Computed values

r2SCAN + Kubo-Greenwood on PBEsol geometries run on aluminum [Fm-3m], randomly distributed substitutional Zr on Al sites, 12.0 per 100 lattice sites, atoms at rest, averaged over directions finished: residual resistivity = 68.9 μΩ cm, residual resistivity per defect concentration = 5.7 μΩ cm per % of sites
r2SCAN + Kubo-Greenwood on PBEsol geometries run on NiSi2 [Fm-3m], randomly placed Co atoms on Ni sites, 2.9 per 100 lattice sites, or 9% of the Ni sites, atoms at rest, averaged over directions (remark: over 15% unsure, as the sampled cells differ; the extrapolation to zero broadening is over 20% unsure; may be somewhat high, as the method gives the perfect crystal a resistivity too) finished: residual resistivity = 5.7 μΩ cm, residual resistivity per defect concentration = 2.0 μΩ cm per % of sites
r2SCAN + Kubo-Greenwood on PBEsol geometries run on iridium [Fm-3m], randomly distributed substitutional Re on Ir sites, 2.9 per 100 lattice sites, atoms at rest, averaged over directions (remark: spin-orbit coupling, which is left out, would probably raise it) finished: residual resistivity = 4.0 μΩ cm, residual resistivity per defect concentration = 1.4 μΩ cm per % of sites
r2SCAN + Kubo-Greenwood on PBEsol geometries run on Zr4Al3 [P6/mmm], randomly distributed substitutional Zr on Al sites, 6.2 per 100 lattice sites, or 14% of the Al sites, atoms at rest, averaged over directions finished: residual resistivity = 118 μΩ cm, residual resistivity per defect concentration = 19 μΩ cm per % of sites
PBEsol + Kubo-Greenwood run on tungsten [Im-3m], randomly distributed substitutional Cl on W sites, 12.0 per 100 lattice sites, atoms at rest, averaged over directions (remark: spin-orbit coupling, which is left out, would probably raise it; the lattice partly rebuilt itself on relaxing) finished: residual resistivity = 119 μΩ cm, residual resistivity per defect concentration = 9.9 μΩ cm per % of sites
LDA + Kubo-Greenwood on PBEsol geometries run on nickel monosilicide [Pnma], randomly distributed substitutional Mo on Ni sites, 12.0 per 100 lattice sites, or 24% of the Ni sites, atoms at rest, averaged over directions (remark: a cell changed shape, which a film might not allow) finished: residual resistivity = 206 μΩ cm, residual resistivity per defect concentration = 17 μΩ cm per % of sites
PBEsol + Kubo-Greenwood run on titanium disilicide [Fddd], randomly distributed substitutional Ar on Si sites, 6.2 per 100 lattice sites, or 9% of the Si sites, atoms at rest, averaged over directions (remark: many defects may have changed form on relaxing) finished: residual resistivity = 141 μΩ cm, residual resistivity per defect concentration = 23 μΩ cm per % of sites
r2SCAN + Kubo-Greenwood on PBEsol geometries run on nickel monoaluminide [Pm-3m], randomly distributed substitutional S on Al sites, 6.1 per 100 lattice sites, or 12% of the Al sites, atoms at rest, averaged over directions (remark: many defects may have changed form on relaxing; not fully relaxed) finished: residual resistivity = 55.0 μΩ cm, residual resistivity per defect concentration = 9.0 μΩ cm per % of sites
PBEsol + Kubo-Greenwood run on copper [Fm-3m], randomly distributed substitutional Ag on Cu sites, 5.8 per 100 lattice sites, atoms at rest, averaged over directions finished: residual resistivity = 0.50 μΩ cm, residual resistivity per defect concentration = 0.087 μΩ cm per % of sites
r2SCAN + Kubo-Greenwood on PBEsol geometries run on ZrN [Fm-3m], randomly placed S atoms on N sites, 12.0 per 100 lattice sites, or 24% of the N sites, atoms at rest, averaged over directions finished: residual resistivity = 49.7 μΩ cm, residual resistivity per defect concentration = 4.1 μΩ cm per % of sites
PBEsol + Kubo-Greenwood run on Zr3Al [Pm-3m], chemical (antisite) disorder, long-range order parameter 0.74, where 1 is ordered and 0 random, atoms at rest, averaged over directions (remark: not checked against measurements) finished: residual resistivity = 115 μΩ cm
PBEsol + Kubo-Greenwood run on Cu2Al3 [P-3m1], randomly distributed substitutional Al on Cu sites, 6.0 per 100 lattice sites, or 15% of the Cu sites, atoms at rest, averaged over directions (remark: a cell changed shape, which a film might not allow; it may no longer have this structure) finished: residual resistivity = 26.9 μΩ cm, residual resistivity per defect concentration = 4.5 μΩ cm per % of sites